Computed values

compound  system  theory  remark  stiffness matrix element C11 [GPa]  stiffness matrix element C22 [GPa]  stiffness matrix element C33 [GPa]  stiffness matrix element C23 [GPa]  stiffness matrix element C13 [GPa]  stiffness matrix element C12 [GPa]
Si-doped, O-deficient polar orthorhombic Pca2_1 HfO₂ with Si on 3.12% of cation sites and uncompensated vacancies on 1.56% of O sites  stress-free, one quasi-random Hf31SiO63 cell, single domain, axis 1 the long one and 3 along the polarization as counted from fluorite  DFT-r2SCAN  not checked against measurements  358  396  393  132  103  136